La2PtCuGe4 (space group Amm2) | HSE06 hybrid DFT (remark: doubtful: it includes the strain energy of another functional's geometry) | energy of formation -0.88 eV/atom
Ti₄P₃ (space group I-43d), neutral v_P, 28-atom cell | HSE06 hybrid DFT | density of states within about 0.4 eV of the Fermi level 0.428 states/eV per atom
AlHf₂C MAX phase(11-20) surface, 4.9 Å film | HSE06 hybrid DFT (remark: doubtful: it includes the strain energy of another functional's geometry) | surface energy 2.53 J/m2
LaAg4Sn (space group F-43m), Pb substituting for Sn, 25% Pb | r2SCAN meta-GGA | lattice constant a 8.042 Å | mean distance from the doped site to its 16 nearest neighbours 3.380 Å | change in volume per atom 0.616 %